We ran r2SCAN on MgHfCuZn in F-43m and found that its length of lattice vector a is 6.389 Å.
We ran r2SCAN on selenium on the sulfur site (Se_S) (site 6 of 8) in ordered Cd0.125Zn0.875S in Pm (sublattice concentration 1/16) and found that its length of lattice vector a is 6.690 Å, its lattice parameter b is 3.855 Å, its unit cell dimension c is 12.69 Å, its mean distance between the dopant and its 4 nearest neighbours is 2.459 Å and its relative change in volume per atom is 0.950 %.
When Sr2NH in P-3m1 is calculated with PBEsol, the length of lattice vector a is 3.690 Å, the unit cell dimension c is 6.465 Å, the calculated density is 4.144 g/cm3, the mean nearest-neighbor separation is 2.613 Å and the average bond length from Sr to its 6 closest atoms is 2.680 Å.
We ran HSE06 on Na2TiTeO6 in R-3 and found that its length of lattice vector a is 5.359 Å, its unit cell dimension c is 13.18 Å, its calculated density is 4.827 g/cm3, its mean nearest-neighbor separation is 1.998 Å and its minimum distance between any two atoms is 1.904 Å.
We ran r2SCAN on tin on the gallium site (Sn_Ga) (site 2 of 2) in MgScIr4Ga2 in P4/mmm (12.5% Sn-doped) and found that its length of lattice vector a is 4.363 Å, its unit cell dimension c is 6.180 Å, its mean distance between the dopant and its 8 nearest neighbours is 2.732 Å and its relative change in volume per atom is 1.302 %.
When ordered MgIn0.75Ga0.25 in P4/mmm is calculated with r2SCAN, the length of lattice vector a is 3.207 Å, the unit cell dimension c is 16.88 Å, the calculated density is 4.891 g/cm3, the mean nearest-neighbor separation is 3.062 Å and the minimum distance between any two atoms is 2.891 Å.
When HfFe5B2 in Immm is calculated with PBEsol, the length of lattice vector a is 3.147 Å, the lattice parameter b is 6.448 Å and the unit cell dimension c is 8.319 Å.
When CaTlTeI in R3m is calculated with r2SCAN+rVV10, the length of lattice vector a is 4.510 Å and the unit cell dimension c is 25.33 Å.
We ran r2SCAN on bismuth on the tin site (Bi_Sn) in BeAg2SnS4 in I-42m (sublattice concentration 1/4) and found that its length of lattice vector a is 5.299 Å, its unit cell dimension c is 12.20 Å, its mean distance between the dopant and its 4 nearest neighbours is 2.621 Å and its relative change in volume per atom is 1.278 %.
When germanium on the silicon site (Ge_Si) (site 1 of 4) in TiNi3Si8 in R-3m (12.5% Ge-doped) is calculated with r2SCAN, the length of lattice vector a is 3.741 Å, the unit cell dimension c is 42.05 Å, the mean distance between the dopant and its 10 nearest neighbours is 2.595 Å and the relative change in volume per atom is 2.522 %.
We ran r2SCAN+D3(BJ) on Ga16TaTe15 in P3m1 and found that its length of lattice vector a is 8.107 Å and its unit cell dimension c is 16.05 Å.
We ran PBEsol on Mn2Fe3Pd3Ni2 in P4mm (remark: not the ground state) and found that its length of lattice vector a is 2.683 Å, its unit cell dimension c is 17.61 Å, its calculated density is 9.356 g/cm3, its mean nearest-neighbor separation is 2.569 Å and its minimum distance between any two atoms is 2.471 Å.